Simulation summary

r2SCAN ΔSCF on r2SCAN+rVV10 geometries run on clean Co(0001) surface, surface Co atom (bonded to 9 Co, and to Al of the adsorbate; 0.2 Å below the adsorbate-free surface's top heavy atom) beside intact adsorbed AlCl3, coverage 1.19 per nm² (remark: its lab check passed, but had no case like this; its calibration, in a metal, may not carry over; at best metastable, as a reacted form is lower; about the mean of a spin-split line) finished: Co 2p3/2 core-level binding energy relative to EF (calibrated against one experimental peak) = 778.32 eV